Computed values

Crystal, Space group, Functional, Compression modulus [GPa]
CoNi₃Si₄, P2₁/m, r²SCAN, 190
GeK₂Se₃, P1̄, r²SCAN+rVV10, 18
Ba₂Se₃, C2/m, r²SCAN+rVV10, 38
Al₄CaNi, Pmma, r²SCAN, 79